{"formula": "β-diniobium carbide", "case": "dilute limit of Cr doping", "xc": "PBEsol", "ΔH_sol(Cr on Nb site) [eV]": 0.95, "solution energy of Cr on the Nb site at saturation [eV]": 0.95, "volume change per Cr atom substituting for Nb [Å^3]": -5.9}
{"formula": "Nb4N5", "sg": "I4/m", "case": "dilute Cr solute", "xc": "r2SCAN", "ΔH_sol(Cr on Nb site) [eV]": -1.27, "solution energy of Cr on the Nb site at saturation [eV]": 0.37, "volume change per Cr atom substituting for Nb [Å^3]": -2.4, "binding energy E_bind of the Cr–vacancy pair (Cr on the Nb sublattice) [eV]": -0.01}